Within ωB97M-V/SMD//B3LYP-D4, the aqueous-phase reaction Si(CH2NH2)(OH)2-OSiH3 + F⁻ breaking the Si-O bond (cluster model of a low-k film or silane monolayer) (associative attack at 1 molar etchant, with 3 more water molecules included explicitly) (remark: this method missed its lab check) is found to have a gas-phase electronic contribution to the activation free energy at 25 °C of -91.1 kJ mol⁻¹, a solvation contribution to the Gibbs free energy of activation (implicit solvent, 25 °C) of 70.4 kJ mol⁻¹, a ZPE contribution to ΔG‡ at 25 °C of 16.4 kJ mol⁻¹, a ΔH_therm contribution to ΔG‡(25 °C) of -6.2 kJ mol⁻¹ and a ΔG‡ − ΔH‡ at 25 °C (entropic term, −TΔS‡) of 68.4 kJ mol⁻¹.
the aqueous cleavage of the Si-O bond of Si(C(CH3)3)(OH)2-OSiH3 (a cluster model of a low-k film or a silane's monolayer) by water (associative route in pure H₂O, 3 explicit waters in addition to the reactants) was studied in ωB97M-V/SMD//B3LYP-D4 (remark: this method missed its lab check), where its gas-phase electronic contribution to the activation free energy at 25 °C equals 35.3 kJ mol⁻¹, its solvation contribution to the Gibbs free energy of activation (implicit solvent, 25 °C) equals 15.3 kJ mol⁻¹, its ZPE contribution to ΔG‡ at 25 °C equals 16.7 kJ mol⁻¹, its ΔH_therm contribution to ΔG‡(25 °C) equals -7.2 kJ mol⁻¹ and its ΔG‡ − ΔH‡ at 25 °C (entropic term, −TΔS‡) equals 59.2 kJ mol⁻¹.
Within ωB97M-V/SMD//B3LYP-D4, Ge-H cleavage, Ge(SiH3)3-H cluster for SiGe, OH⁻ with N(CH3)4⁺, aqueous (3 more waters included explicitly, 1 mol dm⁻³ etchant with its components already associated, proceeds directly with no adduct) (remark: this method missed its lab check; rough, as its top isn't a saddle; ωB97M-V's barriers for Ge and SiGe are far above those from measured etch rates) is found to have a gas-phase electronic contribution to the activation free energy at 25 °C of 61.3 kJ mol⁻¹, a solvation contribution to the Gibbs free energy of activation (implicit solvent, 25 °C) of 9.7 kJ mol⁻¹, a ZPE contribution to ΔG‡ at 25 °C of -4.4 kJ mol⁻¹, a ΔH_therm contribution to ΔG‡(25 °C) of 2.7 kJ mol⁻¹ and a ΔG‡ − ΔH‡ at 25 °C (entropic term, −TΔS‡) of 48.3 kJ mol⁻¹.
the cleavage of the In–P bond by HF in water for the In(OH)2(H2O)-PH2 cluster model of InP (2 added explicit waters, c(etchant) = 1 mol/L, via initial addition of the new group to the metal) was studied in ωB97M-V/SMD//B3LYP-D4 (remark: this method missed its lab check; the metal has fewer neighbors than in many solids, so may react far more easily than its film; the metal may hold too few waters; ωB97M-V's barriers on metals are below measured ones), where its gas-phase electronic contribution to the activation free energy at 25 °C equals 149.2 kJ mol⁻¹, its solvation contribution to the Gibbs free energy of activation (implicit solvent, 25 °C) equals -42.3 kJ mol⁻¹, its ZPE contribution to ΔG‡ at 25 °C equals -13.8 kJ mol⁻¹, its ΔH_therm contribution to ΔG‡(25 °C) equals -1.6 kJ mol⁻¹ and its ΔG‡ − ΔH‡ at 25 °C (entropic term, −TΔS‡) equals 4.2 kJ mol⁻¹.
the aqueous cleavage of the Si-Si bond of SiH-Si at a corner of a ten-atom cage cut from silicon and capped with H, as on a (111) face (a cluster model of silicon) by water (helped by H3PO4) (associative attack at 1 molar etchant, with 3 more water molecules included explicitly) was studied in ωB97M-V/SMD//B3LYP-D4 (remark: this method missed its lab check), where its gas-phase electronic contribution to the activation free energy at 25 °C equals 126.7 kJ mol⁻¹, its solvation contribution to the Gibbs free energy of activation (implicit solvent, 25 °C) equals -17.6 kJ mol⁻¹, its ZPE contribution to ΔG‡ at 25 °C equals -3.0 kJ mol⁻¹, its ΔH_therm contribution to ΔG‡(25 °C) equals 3.1 kJ mol⁻¹ and its ΔG‡ − ΔH‡ at 25 °C (entropic term, −TΔS‡) equals 49.3 kJ mol⁻¹.
the aqueous cleavage of the Si-C bond of SiF3-CH2OH (a cluster model of a low-k film, as made or after a plasma) by F⁻ (3 further explicit waters, etchant at 1 mol/L, associative path) was studied in ωB97M-V/SMD//B3LYP-D4 (remark: this method missed its lab check), where its gas-phase electronic contribution to the activation free energy at 25 °C equals 155.8 kJ mol⁻¹, its solvation contribution to the Gibbs free energy of activation (implicit solvent, 25 °C) equals -29.3 kJ mol⁻¹, its ZPE contribution to ΔG‡ at 25 °C equals -7.7 kJ mol⁻¹, its ΔH_therm contribution to ΔG‡(25 °C) equals -4.8 kJ mol⁻¹ and its ΔG‡ − ΔH‡ at 25 °C (entropic term, −TΔS‡) equals 10.9 kJ mol⁻¹.
the aqueous cleavage of the Si-Si bond of SiF3-Si(SiH3)(GeH3)2 (a cluster model of SiGe) by water (3 further explicit waters, in pure water, associative path) was studied in ωB97M-V/SMD//B3LYP-D4 (remark: this method missed its lab check), where its gas-phase electronic contribution to the activation free energy at 25 °C equals 76.9 kJ mol⁻¹, its solvation contribution to the Gibbs free energy of activation (implicit solvent, 25 °C) equals -51.4 kJ mol⁻¹, its ZPE contribution to ΔG‡ at 25 °C equals 2.7 kJ mol⁻¹, its ΔH_therm contribution to ΔG‡(25 °C) equals -0.9 kJ mol⁻¹ and its ΔG‡ − ΔH‡ at 25 °C (entropic term, −TΔS‡) equals 46.0 kJ mol⁻¹.
Within ωB97M-V/SMD//B3LYP-D4, SiF3–OSiH3 + H2O (aqueous Si–O cleavage, SiO2 cluster model) (A-type (associative) path, +1 explicit H2O, neat water) (remark: this method missed its lab check) is found to have a gas-phase electronic contribution to the activation free energy at 25 °C of 59.6 kJ mol⁻¹, a solvation contribution to the Gibbs free energy of activation (implicit solvent, 25 °C) of -59.6 kJ mol⁻¹, a ZPE contribution to ΔG‡ at 25 °C of 9.7 kJ mol⁻¹, a ΔH_therm contribution to ΔG‡(25 °C) of -6.8 kJ mol⁻¹ and a ΔG‡ − ΔH‡ at 25 °C (entropic term, −TΔS‡) of 50.3 kJ mol⁻¹.